Calculated properties

Q: What does DFT (PBEsol) give for Cd5MgS4TeSe [Pm]?
A: The compression modulus is 54 GPa.